At the RPBE//rev-vdW-DF2 level, Mo(CH2CHCH2)Cp adsorbed on Mo(110) (remark: the same calculation in rev-vdW-DF2 missed its lab check) shows a formation energy (against Mo(s), CH4(g) and H2(g)) of 8.80 eV.

According to r²SCAN+rVV10, the reaction O-H* + Ru(tmm)(CO)3 → O-Ru(CO)3(tmm·H)* (Ru(tmm)(CO)3 = tricarbonyl(trimethylenemethane)ruthenium) at a full inhibitor layer of (dimethylamino)trimethylsilane (bound by SiMe3(NMe2) + H* → SiC3H9* + C2H7N; 2.5 per nm²), less one molecule per cell, on amorphous HfO2 with 6.7 OH per 100 Å² of surface (1.19 nm² supercell) (remark: one patch of a glass that a learned potential made) has a Bader charge of the reacting O atom at the transition state of -1.31 e, a Bader charge of the reacting H atom at the transition state of 0.25 e, a Bader charge of the reacting Ru atom at the transition state of 0.98 e and a Bader charge of the reacting C atom at the transition state of -0.19 e.

At the rev-vdW-DF2 level, SiH3/PtSi(011), Si-terminated (axes b < a < c) (surface cell area 1.58 nm²) (remark: not checked against measurements; the surface itself rearranges; a forced packing, past saturation) shows a mean formation energy per adsorbate (10.8 per nm², against SiH4(g) and H2(g)) of 0.17 eV.

At the ωB97M-V/C-PCM//B3LYP-D4 level, the combined attack of HF and H3O⁺ in aqueous solution that cleaves the Si–N bond at a SiF-NH vertex of the Si4(NH)6 cage (silicon nitride cluster model, H on the other vertices) (3 extra explicit H2O, [preassociated etchant] = 1 M, associative mechanism) (remark: this method missed its lab check; ωB97M-V's Si-N barriers are far below those from measured etch rates) shows a Gibbs energy barrier at 25 °C (largest rise from the reactants or any minimum reached first) of 14.9 kJ/mol and a log10 of the Eyring rate per bond in s⁻¹ (25 °C, 1 mol/L of preassociated etchant) of 10.2.

At the transition-state theory on optB88-vdW//r²SCAN+rVV10 (no better than guessing on published processes) level, the initial uptake of Mo(C6H6)2 after the inhibitor bis(dimethylamino)dimethylsilane (100 Pa; a layer with a one-molecule gap in each cell wherever it stays) on clean TiN(100) vs. a-SiO2 with 4.1 OH/nm² (p_precursor = 10 Pa) (remark: r2SCAN+rVV10 missed its lab check on sticking probabilities; first steps on ideal surfaces, not a film's selectivity; one patch of a glass that a learned potential made; the limits are for a further step that takes 1 s or no time; the slab has a lower form; this approach missed its lab check on selectivity; uptake on SiO2 is rough; uptake on TiN(100) is rough) shows a lower limit of log10 of the uptake rate on TiN(100) over that on SiO2 (350 °C) of 5.5 and a upper limit of log10 of the uptake rate on TiN(100) over that on SiO2 (350 °C) of 7.0.

At the ωB97M-V//ωB97X-D3(BJ) level, the gas-phase dissociative electron attachment e⁻ + Mg(OH)(OtBu) → Mg(OtBu)⁻ + OH (remark: not checked against measurements) shows a thermochemical threshold energy at 0 K of 3.36 eV.

At the HSE06+D3(BJ)//r²SCAN+rVV10 level, an adsorbed nickel cluster of 2 atoms on clean InP(110) (most stable structure found, including reactions with the surface) (remark: the same calculation in r2SCAN+rVV10 missed its lab check; an atom lies within the surface; it reacts with the surface, and a lower structure may well be missing) shows a binding energy per atom against isolated adatoms (positive if bound) of 0.45 eV and a binding energy per atom against free atoms (positive if bound) of 3.29 eV.

According to rev-vdW-DF2, the reaction Al(CH3)3* → Al(CH3)2* + CH3* on Ru(0001) precovered with 13.8 Al per nm² (1.02 nm² cell) (remark: this method missed its lab check on clean surfaces' barriers; an adsorbed state may be short-lived; the surface itself rearranges) has an activation barrier from the adsorbed reactant of 0.11 eV.

At the B2GP-PLYP-D3(BJ)//ωB97X-D3(BJ) level, gaseous Mo(CO)5(CNMe) (name: pentacarbonyl(methyl isocyanide)molybdenum) (remark: not checked against measurements) shows an adiabatic ionization energy of 7.70 eV.

At the r²SCAN+rVV10 level, a C atom (bonded to 3 H and N; one of 2 alike) of intact adsorbed SiMe3(NMe2) on pristine Co(0001) (adsorbed at an areal density of 1.19/nm²) shows a shortest bond length C-H of 1.09 Å, a longest bond length C-H of 1.10 Å, a bond length C-N of 1.48 Å and a height above the adsorbate-free surface's top heavy atom of 2.9 Å.

At the transition-state theory on optB88-vdW//r²SCAN+rVV10 level, the reaction MoOF4 → MoF4* + O* at a full inhibitor layer of bis(dimethylamino)dimethylsilane (bound by SiMe2(NMe2)2 → SiC4H12N* + C2H6N*; 1.3 per nm²), less one molecule per cell, on bare W(110) surface (surface cell area 1.48 nm², p = 10 Pa) (remark: not checked against measurements; with estimated vibrations) shows a Arrhenius activation energy of the reaction from the adsorbed state (400 °C) of 0.10 eV, a log10 of the rate constant of the reaction from the adsorbed state in s⁻¹ (400 °C) of 12.5, a log10 of the reverse rate constant in s⁻¹ (400 °C) of 6.7 and a log10 of the reaction probability per collision (400 °C) of 0.0.

According to harmonic transition-state theory on optB88-vdW//rev-vdW-DF2, CHCHC* dissociation to CCHC* + H* at the (211) surface of iridium (remark: the same calculation in rev-vdW-DF2 missed its lab check on barriers) has a log10 of the forward rate constant in s⁻¹ (200 °C) of 0.6, a log10 of the forward rate constant in s⁻¹ (300 °C) of 2.8, a log10 of the forward rate constant in s⁻¹ (400 °C) of 4.4 and a log10 of the backward rate constant in s⁻¹ (300 °C, per site at unit coverages) of 5.1.

At the HSE06 level, C on O's site in Pb2ZrTiO6 (R3m) (on the 9b site with 1 Zr + 1 Ti + 1 Pb neighbours at a mean 2.19 Å) (remark: the host's gap is unsure) shows a transition level above valence band (+4/-2) of 2.33 eV and a transition level below conduction band (+4/-2) of 1.60 eV.

According to LAK ΔSCF on r²SCAN geometries, an O atom (neighbours Ga at 1.83 Å (which has 4 O), Ga at 1.91 Å (4 O), Zn at 2.02 Å (4 O); 2.09 Å from the defect) at an O vacancy holding one H (charge +1; as H on metal; the missing O was bonded to 1 In, 2 Ga and 1 Zn; nearest metals Ga at 1.8 Å, Ga at 2.1 Å, In at 2.2 Å, Zn at 2.4 Å and Zn at 3.6 Å) in In-Ga-Zn oxide (amorphous, 1:2:1 metal atomic ratio) (remark: not checked against measurements; a learned potential made the glass; without the cell's charged background, about 0.2 eV higher per unit of positive charge) has a core-level O 1s binding-energy shift (relative to its element's mean in the defect-free film) of -0.01 eV.

According to HSE06 on r²SCAN geometries, an H atom (neighbours Zn at 1.75 Å (which has 3 O), Zn at 1.89 Å (3 O); nearest O at 2.49 and 2.60 Å; H at 1.96 Å) with the most spin in its sphere at an O vacancy holding two H (charge +1; as two H on metals; the missing O was bonded to 4 Zn; nearest metals Zn at 1.8 Å, Zn at 1.9 Å, Zn at 1.9 Å, Zn at 2.1 Å and Ga at 3.5 Å) in In-Ga-Zn oxide (amorphous, 5:1:6 metal atomic ratio) (remark: a learned potential made the glass; the structure isn't a minimum in HSE06; this form is never the stable one in HSE06) has an isotropic ¹H hyperfine coupling of 767 MHz, a principal ¹H hyperfine value (smallest in size) of 764 MHz, a principal ¹H hyperfine value (middle in size) of 766 MHz and a principal ¹H hyperfine value (largest in size) of 771 MHz.

At the transition-state theory on r²SCAN+rVV10 level, the etch step CH3Cl(g) → CH3 (on 2 Cu) + Cl (on 2 Cu) (CH3Cl breaking its C-Cl bond) on bare Cu(110) surface (1.08 nm² surface cell) (remark: not checked against measurements; a structure isn't fully relaxed) shows a log10 of the rate of crossing the barrier in s⁻¹ (from the gas at 1 Torr, per free site, 25 °C) of 2.0, a log10 of the rate of crossing the barrier in s⁻¹ (from the gas at 1 Torr, per free site, 250 °C) of 2.3, a log10 of the rate of crossing the barrier in s⁻¹ (from the gas at 1 Torr, per free site, 600 °C) of 2.7, a log10 of the rate constant of crossing the barrier in s⁻¹ (from the adsorbed state, 25 °C) of 2.6, a log10 of the rate constant of crossing the barrier in s⁻¹ (from the adsorbed state, 250 °C) of 6.9 and a log10 of the rate constant of crossing the barrier in s⁻¹ (from the adsorbed state, 600 °C) of 9.2.

At the HSE06 on r²SCAN+rVV10 geometries level, layered perovskite Sr4Ti3O10 (Ruddlesden-Popper type) with Hf occupying 1 of the Ti sites in every 2 formula units (space group C2/m, zero stress) (remark: not checked against measurements) shows a computed band gap of 3.5 eV.

According to ωB97M-V//r²SCAN+rVV10, the reaction O-H* + Ru(EtCp)2 → O-Ru(EtCp)* + EtCpH (Ru(EtCp)2 = bis(ethylcyclopentadienyl)ruthenium) at a full inhibitor layer of butanethiol (bound by BuSH + OH* → C4H9S* + H2O; 3.0 per nm²) on hydroxylated m-ZrO2(-111) surface (4.5 bridging OH/nm²) (1.33 nm² supercell) (remark: not checked against measurements; other bonds change too) has a reaction energy (from the separated reactants to the adsorbed products) of 0.40 eV and a reaction energy (from the separated reactants to the separated products) of 1.23 eV.

According to transition-state theory with Eckart tunneling on ωB97M-V//ωB97X-D3(BJ), the metathesis reaction NbBr5 + Al(C2H5)3 → Nb(C2H5)Br4 + Al(C2H5)2Br in the gas phase (remark: not checked against measurements; overstated, as the saddle lies below the reactants) has a log10 of the rate constant in cm³ molecule⁻¹ s⁻¹ (100 °C, high-pressure limit) of -9.6, a log10 of the rate constant in cm³ molecule⁻¹ s⁻¹ (200 °C, high-pressure limit) of -9.7, a log10 of the rate constant in cm³ molecule⁻¹ s⁻¹ (300 °C, high-pressure limit) of -10.3 and a log10 of the rate constant in cm³ molecule⁻¹ s⁻¹ (400 °C, high-pressure limit) of -11.1.

According to r²SCAN+rVV10//rev-vdW-DF2, the reaction TaHBr4* → TaBr4* + H* on Al-terminated Al3Ta(110) (remark: the same calculation in rev-vdW-DF2 missed its lab check) has an activation barrier from the adsorbed reactant of 0.52 eV.

According to PBEsol, the (10-11)-twin boundary in WC-prototype MoP (remark: not checked against measurements) has a grain boundary energy of 0.882 J/m².

At the r²SCAN+rVV10 level, one CO2 molecule in a-Si:H with C_H = 10 at.% (simulation cell: H12Si108) (static structure, most stable location in one simulation box, center-to-nearest-atom distance in undisturbed glass: 2.53 Å, shortest contact: O···H 2.52 Å) (remark: a learned potential made the glass; for the intact gas, which may also react with the glass) shows a Bader charge of the molecule of -0.09 e, a longest bond length in the molecule of 1.169 Å, a largest displacement of an atom of the glass of 0.08 Å and a strain energy of the glass of 0.02 eV.

At the r2SCAN level, polar orthorhombic (Pca21) ZrO2 with Y on 6.25% of the cation sites and compensating vacancies on 1.56% of the O sites, with the dopants filling adjacent cation planes in turn, normal to the polar phase's c axis (stress-free, Zr30Y2O63 cell, uniform polarization reversal with oxygen crossing the cation planes, through Pbcm) (remark: not checked against measurements) shows a switching barrier of 153.2 meV per formula unit, an energy of the reversed state relative to the start, with the dopants left in place of -0.1 meV per formula unit and a spontaneous polarization (half the charge switched along c) of 71.9 μC/cm².

According to DD-r²SCAN, Ca on Al's site in α-Al2O3 (R-3c) (net spin 1 μB at charge 0 and 0 μB at charge -1) (remark: such barriers missed their lab check, and real ones can be far lower) has a Marcus capture barrier (hole capture at charge -1) of 0.01 eV.